Ti adatom on free-standing O-doped 1H-MoTe2 monolayer (one upper-face Te replaced by O) was studied in rev-vdW-DF2 on r²SCAN+rVV10 geometries (remark: not checked against measurements; assumes that the spin changes freely), where its barrier to pass through the sheet from its deepest site equals 3.76 eV. Ruddlesden-Popper Ca3Ti2O7 (stress-free, space group Cmc21, the ideal Ruddlesden-Popper cell's axes a ≤ b, single domain at 0 K and fixed strain) was studied in r²SCAN+rVV10 with PBEsol's Born charges and ε∞ (remark: this method missed its lab check; the cell is polar, so this may be a frozen ferroelectric's response), where its static permittivity along a equals 94.0, its static permittivity along b equals 94.0 and its static permittivity along c equals 25.8.